Q: What does PBE0-D3(BJ)/SMD//B3LYP-D4 give for the aqueous oxidation of the Si-H bond of Si(OH)F2-H by H2O2 (3 further explicit waters, etchant at 1 mol/L, multistep oxidation) (remark: this method missed its lab check)?
A: The relative Gibbs energy of the pre-reactive complex (25 °C, separated reactants as zero) is 18.9 kJ mol⁻¹, the relative Gibbs energy of the intermediate adduct (25 °C, separated reactants taken as zero) is 38.1 kJ mol⁻¹, the Gibbs free energy of TS2 (H–O formation, Si–H and O–O cleavage, H transfer) relative to the separated reactants at 25 °C is 79.9 kJ mol⁻¹ and the relative free energy of the product complex (PC) at 25 °C, with the sum of the isolated reactants set to zero is -437.4 kJ mol⁻¹.

Task: estimate the PBE0-D3(BJ)/SMD//B3LYP-D4 result for the aqueous cleavage of the Si-O bond of Si(OH)3-OAs(OH)2 (a cluster model of arsenic-doped oxide) by HF2⁻ (3 further explicit waters, etchant at 1 mol/L, associative path) (remark: this method missed its lab check).
Answer: relative Gibbs energy of the pre-reactive complex (25 °C, separated reactants as zero) 7.6 kJ mol⁻¹, relative Gibbs energy of TS1 (Si-F bond forming and H transfer, 25 °C, separated reactants taken as zero) 50.4 kJ mol⁻¹, Gibbs energy change from the separated reactants to the first intermediate (adduct) at 25 °C 31.8 kJ mol⁻¹, ΔG‡(TS2, H transfer) measured from the separated reactants at 25 °C 37.2 kJ mol⁻¹, Gibbs free energy of the second intermediate (adduct) relative to the separated reactants at 25 °C 35.7 kJ mol⁻¹ and free energy of the third transition state (Si-O bond breaking) with respect to the isolated reactants at 25 °C 36.6 kJ mol⁻¹

Q: What does ωB97M-V/C-PCM//B3LYP-D4 give for Si–Ge bond oxidation in Si(GeH3)3-GeH3 (SiGe cluster model) by aqueous H2O2 (3 further explicit waters, etchant at 1 mol/L, multistep oxidation) (remark: this method missed its lab check)?
A: The relative Gibbs energy of the pre-reactive complex (25 °C, separated reactants as zero) is 37.2 kJ mol⁻¹, the Gibbs free energy of the first transition state (Si-O bond formation and 2 H transfers) relative to the separated reactants at 25 °C is 115.1 kJ mol⁻¹, the relative Gibbs energy of the intermediate adduct (25 °C, separated reactants taken as zero) is 113.5 kJ mol⁻¹, the free energy of the second transition state (formation of the Ge-O bond with cleavage of the Si-Ge and O-O bonds) with respect to the isolated reactants at 25 °C is 139.1 kJ mol⁻¹ and the relative free energy of the product complex (PC) at 25 °C, with the sum of the isolated reactants set to zero is -361.6 kJ mol⁻¹.

Q: What does r2SCAN-D4/SMD//B3LYP-D4 give for the aqueous cleavage of the Si-Si bond of SiH2(OH)-SiH(SiH3)2 (a cluster model of silicon) by water (3 further explicit waters, in pure water, direct path with no adduct) (remark: this method missed its lab check)?
A: The relative Gibbs energy of the pre-reactive complex (25 °C, separated reactants as zero) is 9.7 kJ mol⁻¹, the ΔG‡ relative to separated reactants at 25 °C (TS1: Si–O forming, Si–Si breaking, H transfer) is 77.1 kJ mol⁻¹, the G_rel of the intermediate after bond scission and attachment of a new group to the center (25 °C, reference: separated reactants) is 50.8 kJ mol⁻¹, the ΔG‡(TS2, H transfer) measured from the separated reactants at 25 °C is 46.3 kJ mol⁻¹ and the relative free energy of the product complex (PC) at 25 °C, with the sum of the isolated reactants set to zero is -73.2 kJ mol⁻¹.

Q: What does ωB97M-V/SMD//B3LYP-D4 give for the aqueous cleavage of the Si-N bond of Si(NH2)3-N(SiH3)2 (a cluster model of silicon nitride) by F⁻ (3 further explicit waters, etchant at 1 mol/L, associative path) (remark: this method missed its lab check)?
A: The relative Gibbs energy of the pre-reactive complex (25 °C, separated reactants as zero) is 28.4 kJ mol⁻¹, the relative Gibbs energy of TS1 (Si-F formation, 25 °C, separated reactants taken as zero) is 53.2 kJ mol⁻¹, the relative Gibbs energy of the intermediate adduct (25 °C, separated reactants taken as zero) is 49.5 kJ mol⁻¹, the ΔG‡(TS2) with respect to the separated reactants for Si–N bond scission at 25 °C is 85.8 kJ mol⁻¹ and the relative free energy of the product complex (PC) at 25 °C, with the sum of the isolated reactants set to zero is 14.4 kJ mol⁻¹.

Q: What does LC-ωPBE-D3(BJ)/SMD//B3LYP-D4 give for the aqueous cleavage of the Si-O bond of Si(CH3)2(CH2OC(O)(C(CH3)(=CH2)))-OCH2CH3 by OH⁻ (3 further explicit waters, etchant at 1 mol/L, associative path) (remark: this method missed its lab check)?
A: The relative Gibbs energy of the pre-reactive complex (25 °C, separated reactants as zero) is 35.1 kJ mol⁻¹, the relative Gibbs energy of TS1 (Si-O bond forming and H transfer, 25 °C, separated reactants taken as zero) is 64.2 kJ mol⁻¹, the relative Gibbs energy of the intermediate adduct (25 °C, separated reactants taken as zero) is 55.6 kJ mol⁻¹, the ΔG‡(TS2) with respect to the separated reactants for Si–O bond scission at 25 °C is 66.7 kJ mol⁻¹ and the relative free energy of the product complex (PC) at 25 °C, with the sum of the isolated reactants set to zero is 3.0 kJ mol⁻¹.

Q: What does ωB97M-V/SMD//B3LYP-D4 give for neutral aqueous hydrolysis of In(OH)2(H2O)–NH2 (a cluster mimicking InN) at the In–N bond (3 further explicit waters, in pure water, hydrolysis) (remark: this method missed its lab check; includes the metal's uptake of water; the metal may hold too few waters)?
A: The relative Gibbs energy of the pre-reactive complex (25 °C, separated reactants as zero) is -3.0 kJ mol⁻¹, the ΔG‡ (In–N cleavage, 25 °C, vs. separated reactants) is 38.6 kJ mol⁻¹ and the relative free energy of the product complex (PC) at 25 °C, with the sum of the isolated reactants set to zero is 16.6 kJ mol⁻¹.

Q: What does PBE0-D3(BJ)/SMD//B3LYP-D4 give for the splitting of the silicon–fluorine bond of Si(SiH3)3–F (a cluster mimicking silicon etched with a halogen) by OH⁻ in water (3 further explicit waters, etchant at 1 mol/L, associative path) (remark: this method missed its lab check)?
A: The relative Gibbs energy of the pre-reactive complex (25 °C, separated reactants as zero) is 25.5 kJ mol⁻¹, the relative Gibbs energy of the intermediate adduct (25 °C, separated reactants taken as zero) is -6.2 kJ mol⁻¹, the ΔG‡(TS2) with respect to the separated reactants for Si–F bond scission at 25 °C is 0.9 kJ mol⁻¹ and the relative free energy of the product complex (PC) at 25 °C, with the sum of the isolated reactants set to zero is -36.0 kJ mol⁻¹.